Computed values

With sX-LDA, we obtain for MnNiF6 (#148) a calculated band gap of 4.1 eV.